r2SCAN run on orthorhombic KAlHf2O6 (Amm2, no. 38) finished: hole effective mass (harmonic mean over directions) = 1.893 mₑ
r2SCAN run on Mg3SnSe2Te2 (P4/mmm) finished: formation energy = -0.9 eV atom⁻¹
HSE12s run on MgSc5Cu3Ni3 (Imm2) finished: calculated electronic band gap = 0.0 eV
PET-OMat-S (machine-learned potential) run on cubic Cs2WI6 (Fm-3m, no. 225) finished: lowest zone-centre optic mode frequency (negative when imaginary) = 15.86 1/cm
rVV10 run on monoclinic C6ClI2N3O6 (C2, no. 5) finished: m_e* = 5.12 mₑ
PET-MAD-S 1.6 (machine-learned potential) run on rhombohedral In2Al5Sb6As (R3m, no. 160), -3% biaxial strain in the (0001) plane finished: E_strained − E_unstrained = 17.82 meV/atom, average in-plane stress (tensile positive) = -3.315 GPa
r2SCAN run on orthorhombic SZO (SrZrO3) (Cmcm, no. 63), at 7.5 GPa finished: calculated minimum direct band gap = 4.225 eV
EAM (force field) run on orthorhombic CoPdPt (Imm2, no. 44) (remark: without LO-TO splitting) finished: highest-frequency Γ mode without LO–TO splitting = 225 1/cm
PBEsol run on Ti3NbCu2 (P4/mmm), +1.2% biaxial strain in the (100) plane finished: near-Fermi-level density of states (DOS, window half-width ≈ 0.2 eV) = 1.472 states/eV per atom, average in-plane stress (tensile positive) = -0.549 GPa
r2SCAN run on 9R-ZnS (R3m) finished: bulk modulus K = 78 GPa; vs measured: ZnS (phase not stated): bulk modulus 76.37 GPa
PBEsol run on trigonal NaBaLaBr6 (P3, no. 143) (remark: doubtful) finished: hole effective mass (harmonic mean over directions) = 0.815 mₑ
SG4 run on orthorhombic NbTa2Pt2Al4 (C222, no. 21), at 4 GPa finished: volume = 16 Å³ per atom
PBEsol run on PdAuAl2 (P-3m1) (remark: without LO-TO splitting) finished: highest-frequency Γ mode without LO–TO splitting = 257 1/cm
MACE-MPA-0 (machine-learned potential) run on orthorhombic Nb4Au (Fmmm, no. 69) finished: volume = 18 Å³ per atom
WC run on V4InAlC2 (P-6m2), at 6 GPa finished: near-Fermi-level density of states (DOS, window half-width ≈ 0.2 eV) = 0.597 states/eV per atom
HSE06 run on cubic InAlS3 (Pm-3m, no. 221) (remark: doubtful: it includes the strain energy of another functional's geometry) finished: formation energy = -0.1 eV atom⁻¹
PET-OMAD-S (machine-learned potential) run on rhombohedral SrScS2 (R-3m, no. 166) finished: elastic tensor component C44 = 66.06 GPa, Hill-averaged Poisson ratio = 0.245, aggregate compressional wave velocity V_P = 5.985 km/s, v_t (polycrystal) = 3.477 km/s, elastic-constant Debye temperature T_D = 417.2 K
r2SCAN+D3(BJ) run on triclinic C9H5N (P-1, no. 2), at 0.5 GPa finished: lowest zone-centre optic mode frequency (negative when imaginary) = 28.81 1/cm
HSE06 run on rhombohedral NiAgCu5 (R3m, no. 160), -1% biaxial strain in the (0001) plane finished: near-Fermi-level density of states (DOS, window half-width ≈ 0.2 eV) = 0.317 states/eV per atom, E_strained − E_unstrained = 2.079 meV/atom, average in-plane stress (tensile positive) = -2.774 GPa
LDA run on tetragonal HfTiRhCu3 (P4mm, no. 99) finished: net magnetic moment μ = 0.0 μB/atom
PBEsol run on trigonal KGaBiH (P3m1, no. 156) finished: volume = 25 Å³ per atom
r2SCAN run on RhCo3Ni2Ga6 (I4/mmm) (remark: doubtful) finished: volume = 12 Å³ per atom
r2SCAN run on tetragonal CdCoO2 (P4/mmm, no. 123) finished: volume = 12 Å³ per atom
r2SCAN+D3(BJ) run on ScAuP2Se6 (P-31c) finished: m_e* = 0.31 mₑ
HSE06 run on tetragonal PtAl4Ge (P4/mmm, no. 123) finished: lowest zone-centre optic mode frequency (negative when imaginary) = 106.9 1/cm
PBEsol run on tetragonal ZrTi4Co (P4/mmm, no. 123) finished: formation energy = -0.1 eV atom⁻¹
LDA run on Rh3Zn (Imm2) finished: near-Fermi-level density of states (DOS, window half-width ≈ 0.2 eV) = 0.671 states/eV per atom, Fermi-surface average of v_F = 4.307 10⁵ m/s
MACE-MPA-0 (machine-learned potential) run on orthorhombic Al5B2P5As2 (Imm2, no. 44) finished: elastic-constant Debye temperature T_D = 463.4 K
HSE06 run on D022 vanadium trialuminide (I4/mmm, no. 139), +1% biaxial strain in the (110) plane finished: volume = 15 Å³ per atom
HSE06 run on rhombohedral GdPtAl4Ge2 (R-3m, no. 166) finished: formation energy = -0.7 eV atom⁻¹
HSEsol run on monoclinic HfNb4 (C2/m, no. 12) finished: near-Fermi-level density of states (DOS, window half-width ≈ 0.2 eV) = 1.063 states/eV per atom
vdW-DF2 run on monoclinic Ag2CuIn4 (C2/m, no. 12), at 1 GPa finished: near-Fermi-level density of states (DOS, window half-width ≈ 0.2 eV) = 0.378 states/eV per atom